Calculated properties

thortveitite (O7Sc2Si2) in C2/m, #12, (001) biaxial strain, ε = -2.4% | HSE06+BSE | binding energy of the first direct exciton 1.113 eV | E_X (lowest bright state) 5.953 eV | n(589 nm) with excitonic effects 1.869 [measured: unstrained O7Sc2Si2 (thortveitite, C2/m): refractive index 1.809 (single crystal, at 589 nm, greatest principal value)]
Cs2TiF6 in P-3m1 | HSE06+BSE | binding energy of the first direct exciton 3.543 eV | E_X (lowest bright state) 4.259 eV | n(589 nm) with excitonic effects 1.672
AgLaMo2O8 in I-4, #82 | HSE06+BSE (remark: doubtful) | binding energy of the first direct exciton 0.743 eV | E_X (lowest bright state) 3.368 eV | n(589 nm) with excitonic effects 2.248
N2TiZn in I-42d, #122, (001) biaxial strain, ε = +4.5% | HSE06+BSE | binding energy of the first direct exciton 0.243 eV | E_X (lowest bright state) 3.256 eV | n(589 nm) with excitonic effects 2.902